{"compound": "GeHf5N8", "space_group": "Pm", "method": "PET-OMat-S+D3(BJ) (machine-learned potential)", "lowest optical-branch frequency at the BZ center (negative for an imaginary mode) [cm^-1]": 67.74}
{"compound": "La2FeAlO6", "space_group": "P4/mmm", "method": "SevenNet-0 (machine-learned potential)", "lowest optical-branch frequency at the BZ center (negative for an imaginary mode) [cm^-1]": 37.45}